First-principles data

RuPt2Ni2Al5 [No. 99], substitutional tin on the aluminum site (site 2 of 5), dopant: Sn, 10% by AM05 → density of states within about 0.4 eV of the Fermi level 0.396 states/eV per atom
ZrNi2In5 [No. 12] by DFT (PBEsol) → density of states within about 0.4 eV of the Fermi level 0.370 states/eV per atom
In3Au3PdSn2 [No. 156] by vdW-DF-C09 → density of states within about 0.4 eV of the Fermi level 0.356 states/eV per atom
MgScPtAu [No. 216] by r²SCAN+D3(BJ)-ATM → density of states within about 0.4 eV of the Fermi level 0.468 states/eV per atom
Ti5TaAl2C4 [P-3m1], neutral Ti vacancy (site 3 of 3), 48-atom cell by HSE06 hybrid DFT → density of states within about 0.4 eV of the Fermi level 0.284 states/eV per atom
TaW7 [No. 115] by DFT (PBEsol) → density of states within about 0.4 eV of the Fermi level 0.498 states/eV per atom, energy of mixing from Ta and W in the Pm-3n structure -25.25 meV/atom
ZrV2Mn [No. 71] by mBEEF → density of states within about 0.4 eV of the Fermi level 0.979 states/eV per atom
SrCa3Ag4 [No. 25], neutral silver-site vacancy (next to 2 Ag, 5 Ca and 2 Sr), 32-site supercell by TASK → density of states within about 0.4 eV of the Fermi level 0.516 states/eV per atom
ZrCu4Zn [No. 216], neutral copper-site vacancy, 24-site supercell by HSE06 hybrid DFT → density of states within about 0.4 eV of the Fermi level 0.294 states/eV per atom
SrRhGeSi2 [No. 107], substitutional gallium on the silicon site, site fraction 1/10 by r2SCAN meta-GGA → density of states within about 0.4 eV of the Fermi level 0.373 states/eV per atom
PtTiNb2S8 [P3m1], neutral Nb vacancy (site 1 of 2), 36-atom cell by HSE06+D3(BJ) → density of states within about 0.4 eV of the Fermi level 0.288 states/eV per atom
La4Ni3O8 [I4/mmm], Li substituting for Ni (site 1 of 2), 1 in 6 by HSE06 hybrid DFT → density of states within about 0.4 eV of the Fermi level 0.031 states/eV per atom, spin polarisation near the Fermi level 99.51 %, net spin moment of the cell 3 μB, largest spin moment on one atom 0.866 μB
Zr4NbZn5 [No. 123] by r²SCAN+SOC → density of states within about 0.4 eV of the Fermi level 0.544 states/eV per atom
MnAl [No. 51] by vdW-DF-cx → density of states within about 0.4 eV of the Fermi level 0.671 states/eV per atom, spin polarisation near the Fermi level -31.78 %, largest spin moment on one atom 2.187 μB; vs observed: MnAl (τ, P4/mmm): ordered moment = 1.94 μB (for Mn)
Nb2C [No. 60], substitutional chromium on the niobium site, site fraction 1/16 by HSE06 hybrid DFT → density of states within about 0.4 eV of the Fermi level 0.312 states/eV per atom
V3RuRh4 [No. 38], neutral vanadium-site vacancy (site 1 of 3), 32-site supercell by v2-sregTM → density of states within about 0.4 eV of the Fermi level 0.975 states/eV per atom, spin polarisation near the Fermi level 3.26 %, net spin moment of the cell 4.784 μB, largest spin moment on one atom 0.735 μB